First-principles data

| Formula | Space group | Case | Functional | Mean atomic volume [A^3/atom] |
|---|---|---|---|---|
| monoclinic Ba2Mn2Rh2As3P | C2, #5 | P = 4.5 GPa | GGA-PBEsol | 18.9 |